First-principles data

With r2SCAN, we obtain for an O atom (bonded to 2 In and 2 Ga at 1.98 to 2.24 Å) in In-Ga-O in the amorphous phase (In:Ga at. ratio 3:1) (melt-quench model no. 7, without defects) (remark: such values missed their lab check; a learned potential made the glass) a quadrupole coupling C_Q of ¹⁷O of -2.63 MHz and a field-gradient asymmetry η of 0.72.
With transition-state theory with Eckart tunneling on r2SCAN-D4//ωB97X-D3(BJ), we obtain for the gas-phase protolysis TiH(CH3)Cp2 + H2 → TiH2Cp2 + CH4 (remark: the same calculation in ωB97M-V missed its lab check on rates; part of the path wasn't followed, so the barrier may be higher) a log10 of the rate constant in cm³ molecule⁻¹ s⁻¹ (100 °C, high-pressure limit) of -17.2, a log10 of the rate constant in cm³ molecule⁻¹ s⁻¹ (200 °C, high-pressure limit) of -16.5, a log10 of the rate constant in cm³ molecule⁻¹ s⁻¹ (300 °C, high-pressure limit) of -16.0 and a log10 of the rate constant in cm³ molecule⁻¹ s⁻¹ (400 °C, high-pressure limit) of -15.6.
With rev-vdW-DF2, we obtain for the reaction Ni(iPr-dad)2* → Ni(CH3CH(CH3)NCHCHNC(CH3)CH3)(iPr-dad)* + H* on Ni/Si-terminated NiSi(111) precovered with 3.9 CH3 per nm² (1.54 nm² cell, iPr-dad: 1,4-diisopropyl-1,4-diazabutadiene) (remark: this method missed its lab check on clean surfaces' barriers) an activation barrier from the adsorbed reactant of 0.68 eV.
With HSE06-D3(BJ)//r2SCAN+rVV10, we obtain for the ligand transfer F* + Al(CH3)3 → CH3* + AlF(CH3)2, which hands CH3 to the added Al atom (originally bonded to 5 F; already with 2 CH3 in place of as many F) on α-AlF3(01-12) with one added AlF3 unit (1.92 nm² cell) (remark: r2SCAN+rVV10 missed its lab check on barriers; a lower path may exist; other bonds change too; the saddle may be that of another motion) an activation barrier (from the adsorbed state) of 1.88 eV, a transition-state energy (relative to the separated reactants) of -0.02 eV and a reverse barrier (from the adsorbed products) of 1.05 eV.
Calculations on boron substituting for magnesium complexed with titanium substituting for magnesium in rock-salt MgO (charge +2, spin 1/2, about C1 symmetry, nucleus: B with 3 O at 1.40 Å and 3 Mg at 2.43 Å, part of the defect, 3.67 Å from the atom with the most spin) with HSE06 (remark: in a test radical the isotropic part was over 25% off the all-electron value) yield a principal ¹¹B hyperfine value (smallest in size) of -0.45 MHz, a principal ¹¹B hyperfine value (middle in size) of -0.50 MHz, a principal ¹¹B hyperfine value (largest in size) of 1.03 MHz and a core-polarization part of the isotropic ¹¹B hyperfine coupling of 0.00 MHz.
With HSE06, we obtain for silicon substituting for yttrium in cubic Y2O3 (Ia-3, #206) (charge 0, spin 1/2, on the Y site with 6 O at a mean 2.28 Å, about C1 symmetry, nucleus: Si with 4 O at 1.66 to 1.69 Å, part of the defect, 3.77 Å from the atom with the most spin) (remark: this charge is never the stable one; the isotropic part lacks core polarization) a principal ²⁹Si hyperfine value (smallest in size) of -22.9 MHz, a principal ²⁹Si hyperfine value (middle in size) of -23.1 MHz and a principal ²⁹Si hyperfine value (largest in size) of -25.3 MHz.
With r2SCAN, we obtain for an O atom (bonded to 1 In and 2 Ga; 2.78 Å from the defect) at an O vacancy holding one H (charge +1; as H on metal; the missing O was bonded to 3 In and 1 Ga; nearest metals Ga at 1.9 Å, In at 2.3 Å, In at 2.6 Å, In at 2.7 Å and Ga at 3.6 Å) in In-Ga-O in the amorphous phase (In:Ga at. ratio 1:1) (remark: not checked against measurements; a learned potential made the glass; without the cell's charged background, about 0.2 eV higher per unit of positive charge; with the core hole its sign may differ) an initial-state O 1s binding-energy shift (relative to its element's mean in the defect-free film) of 0.71 eV and an initial-state O 1s binding-energy shift (relative to the same atom without the defect) of 0.05 eV.
Calculations on the etch step (*Ge)3GeH + Cl2(g) → (*Ge)2GeHCl + *GeCl (Cl2 breaking the Ge-Ge back bond) on Ge(111) with a single hydrogen atom chemisorbed on each first-layer germanium atom (1.25 nm² supercell) with HSE06-D3(BJ)//r2SCAN+rVV10 (remark: not checked against measurements) yield a reaction energy (from the separated reactants to the product, at the best site found) of -0.42 eV.
Calculations on a surface Si atom (bonded to H, Si and 4 Ti; level with the adsorbate-free surface's top heavy atom) beside reacted H2Se (split into HSe (on Si and Ti) and H (on Si and Ti)) on pristine C54 TiSi2(001) (adsorbate coverage of 0.64 per nm²) with r2SCAN+rVV10 (remark: the thin slab distorts; the surface is metastable, as it has a lower form; other products may be lower) yield a bond length Si-H of 1.62 Å, a bond length Si-Si of 2.55 Å, a shortest bond length Si-Ti of 2.58 Å and a longest bond length Si-Ti of 3.03 Å.
Calculations on the reaction Rh(acac)(CO)2* → Rh(acac)(CO)* + CO* on Rh(211) precovered with 7.3 CO per nm² (1.78 nm² cell, acac: acetylacetonate) with rev-vdW-DF2 (remark: this method missed its lab check on clean surfaces' barriers; it binds differently on the clean surface) yield an energy of the transition state less that on the clean surface, both relative to the gas of 1.82 eV.
Calculations on copper substituting for zinc complexed with sodium substituting for zinc in B4 ZnO (charge 0, spin 1, about Cs symmetry, nucleus: Na with 4 O at 2.17 to 2.25 Å, part of the defect, 3.17 Å from the atom with the most spin) with r2SCAN on HSE06 geometries yield a quadrupole coupling eQVzz/h of ²³Na of 1.38 MHz and a net spin on the atom (in its Voronoi cell) of 0.002 electrons.
Calculations on inward transport of oxygen atoms at the (110)-oriented tungsten surface (10.5 at./nm² of adsorbed O (6 per simulation cell), weakest-bound atom migrating from the shallower (≤ 2.15 Å) to the deeper (2.15–4.3 Å) subsurface region, most stable site in each, others as surface spectators) with BEEF-vdW on rescaled rev-vdW-DF2 geometries (remark: not checked against measurements; not the effective barrier, as the route passes a lower minimum that would trap the atom) yield an energy of the saddle point relative to the starting site (without zero-point energy) of 1.58 eV.
Calculations on a surface O atom (bonded to Ru, and to Si of the adsorbate; 0.9 Å above the adsorbate-free surface's top heavy atom) beside intact adsorbed SiH2 on Ru(0001)-(2×2) with 0.25 ML of O in hcp sites (adsorbate coverage of 0.99 per nm²) with PBEsol ΔSCF on r2SCAN+rVV10 geometries (remark: its lab check passed, but had no case like this; a bond of the surface opens) yield a core-level O 1s binding energy (from the Fermi level, calibrated to one measured line) of 529.21 eV.
Calculations on the reaction Mo(acac)3(g) + 3/2 CH3CH(CH3)OH(g) → Mo(s) + 3/2 CH3C(CH3)O(g) + 6 C2H4(g) + 3 CO2(g) (acac: acetylacetonate) with optB88-vdW//rev-vdW-DF2 (remark: this method missed its lab check, putting depositions too far uphill) yield an electronic reaction energy of 5.70 eV, a reaction free energy with each gas at 1 bar (200 °C) of -0.95 eV, a reaction free energy with each gas at 1 bar (300 °C) of -2.20 eV and a reaction free energy with each gas at 1 bar (400 °C) of -3.44 eV.
Calculations on the recoil ejection of In from the surface of bare In0.5Ga0.5As(110) (kick 25° from the outward normal at a random open azimuth to the In atom, which has 3 In-As bonds to the surface and lies 0.71 Å below the highest atom, 1.46 nm² cell at 0 K) with r2SCAN yield a mean length of its In-As bonds to the surface (before the kick) of 2.60 Å, a Bader charge of the kicked In (before the kick) of 0.72 e and a mean Bader charge of the As bonded to it (before the kick) of -0.68 e.
With HSE06, we obtain for nitrogen substituting for oxygen in ordered Hf0.5Zr0.5O2 (Pc, #7) (on the O site with 2 Hf + 2 Zr neighbours at a mean 2.19 Å, and after electron capture on the O site with 2 Hf + 2 Zr neighbours at a mean 2.19 Å, net spin 0 μB at charge +5 and 1 μB at charge +4, metastable at charge +4) (remark: it has rearranged away from the named sites; one charge is never the lowest (negative U); an unsure charge correction; a lower structure may be missing; such energies were too low in their lab check) a vertical emission energy if radiative (electron capture at charge +5) of 0.53 eV and a vertical photoionization energy (electron release from charge +4) of 3.09 eV.
With HSE06, we obtain for calcium substituting for gallium complexed with chlorine substituting for oxygen in β-Ga2O3 (most stable geometry for each charge state) (remark: the supercell may bias an open shell's anisotropy; not checked against measurements) a lowest principal value of the elastic dipole (positive if it expands the crystal) (charge +1, Fermi level at the valence band top) of 21.8 eV, a middle principal value of the elastic dipole (positive if it expands the crystal) (charge +1, Fermi level at the valence band top) of 26.9 eV and a highest principal value of the elastic dipole (positive if it expands the crystal) (charge +1, Fermi level at the valence band top) of 31.9 eV.
With r2SCAN ΔSCF, we obtain for oxygen substituting for sulfur complexed with selenium substituting for sulfur in molybdenite (MoS2) (P63/mmc, #194) (2H polytype, at the measured lattice, charge 0, atom: O with 3 Mo at 2.06 to 2.07 Å, part of the defect) (remark: such values missed their lab check) a core-level O 1s binding-energy shift (relative to O on S's site at charge 0) of 0.01 eV, an initial-state part of the O 1s shift (relative to O on S's site at charge 0) of 0.00 eV and a final-state (screening) part of the O 1s shift (relative to O on S's site at charge 0) of 0.01 eV.
With optB86b-vdW on r2SCAN geometries, we obtain for lanthanum substituting for titanium in RuTi (Pm-3m, #221) (remark: not checked against measurements) a solution energy (against bulk La and bulk Ti) of 3.54 eV.
With PBEsol, we obtain for the band of the Al-O stretch of OH bonded to Al and Hf (mixed with the rock of CH2 bonded to Al and C; one mode per cell) at the reacting site after the step O-H* + AlEt3 → O-AlEt2* + C2H6 on hydroxylated m-HfO2(-111) with 2.3 terminal and 2.3 bridging OH groups per nm² (1.3 nm² supercell) (remark: the product may have lower forms) a mean length of the stretching bonds of 1.852 Å.
Calculations on rs-Al0.75Sc0.25N with cation-site vacancy fraction 2.08% and N-site vacancy fraction 2.08%, both compensating (fully relaxed, single Al35Sc12N47 SQS) with r2SCAN+rVV10 yield a mean Bader charge of Al of 2.52 e, a mean Bader charge of Sc of 1.89 e and a mean Bader charge of N of -2.36 e.
With r2SCAN on HSE06 geometries, we obtain for hafnium substituting for aluminum complexed with an aluminum monovacancy in wurtzite AlN (charge -1, spin 1/2, about C1 symmetry, nucleus: N with 4 Al at 1.89 to 1.90 Å, 2.89 Å from the atom with the most spin) (remark: in a test radical the isotropic part was over 25% off the all-electron value) an isotropic ¹⁴N hyperfine coupling a of 5.08 MHz and an axial ¹⁴N hyperfine coupling b (A∥ = a + 2b) of 2.20 MHz.
Calculations on an H at an O vacancy site in amorphous In W oxide with In and W in the atomic ratio 14:1 (9 electron-trapping sites sampled, Fermi level at the CBM) with HSE06 (relaxed in HSE06) (remark: a learned potential made the glass; not checked against measurements; single trapped electrons weren't searched, and may be lower in hybrids) yield a share of sites whose stable charge is +1 of 100 %.
With unimolecular rate theory on CCSD(T)//PBE0-D3(BJ), we obtain for gaseous CH2CCHCHCHCCH (partial pressure 10 Pa in 100 Pa of N2) (remark: the same calculation in ωB97M-V missed its lab check on main-group rates; faster routes may be missing) a log10 of an upper bound on the total one-step unimolecular decomposition rate in s⁻¹ (100 °C) of -31.2, a log10 of an upper bound on the total one-step unimolecular decomposition rate in s⁻¹ (200 °C) of -21.1, a log10 of an upper bound on the total one-step unimolecular decomposition rate in s⁻¹ (300 °C) of -14.4, a log10 of an upper bound on the total one-step unimolecular decomposition rate in s⁻¹ (400 °C) of -9.7 and a temperature at which an upper bound on the total one-step unimolecular decomposition rate reaches 0.01 s⁻¹ of 670 °C.